DFT results

Within PBE+U, TiIr2NbO8 (space group Cmmm) (at 4 GPa) is found to have a density of states within about 0.4 eV of the Fermi level of 0.321 states/eV per atom.

Hf3Nb2WN6 (space group No. 65) (at p = 20 GPa) was studied in GGA-PBE, where its density of states within about 0.4 eV of the Fermi level equals 0.397 states/eV per atom.

TiCr2NbO8 (space group No. 65) (at p = 4 GPa) was studied in r²SCAN, where its density of states within about 0.4 eV of the Fermi level equals 0.203 states/eV per atom, its spin polarisation near the Fermi level equals 100 % and its largest spin moment on one atom equals 2.525 μB.

V2WMoTe8 (space group No. 156) ((0001) biaxial strain, ε = +0.5%) was studied in rev-vdW-DF2, where its density of states within about 0.4 eV of the Fermi level equals 0.351 states/eV per atom, its spin polarisation near the Fermi level equals -17.83 %, its largest spin moment on one atom equals 0.868 μB, its energy relative to the unstrained cell equals 0.502 meV/atom and its mean in-plane stress, positive in tension equals 0.649 GPa.

CaCeCuO4 (space group Aem2) was studied in LDA, where its density of states within about 0.4 eV of the Fermi level equals 0.354 states/eV per atom.

Within LAK, AuCuSn2 (space group No. 156) is found to have a density of states within about 0.4 eV of the Fermi level of 0.334 states/eV per atom.

AlB5N3P3 (space group P3m1) was studied in LDA, where its density of states within about 0.4 eV of the Fermi level equals 0.105 states/eV per atom.

Hf3Zr3Al6C10 (space group No. 164) (uniaxial ε_[0001] = -3%, ε⊥ = 0) was studied in GGA-PBEsol, where its density of states within about 0.4 eV of the Fermi level equals 0.092 states/eV per atom, its energy relative to the unstrained cell equals 13.73 meV/atom and its uniaxial stress, positive in tension equals -12.32 GPa.